Computed values

Ga₂₇As₂₅N₂ (P1), neutral Ga-site vacancy by r2SCAN meta-GGA -> change in total supercell magnetisation on introducing a vacancy 0.33 μB
MgZr₆Sn (P6̄m2) by DFT (PBEsol) -> enthalpy of formation -0.21 eV per atom
Ag₃NSeO₃ (R3c) by r²SCAN+rVV10 -> magnetization M 0.00 μB per atom
K₃GdF₆ (P2₁/c) by PBEsol, at the ground state's structure -> estimated E_C − E_5d(Ce³⁺) 0.10 eV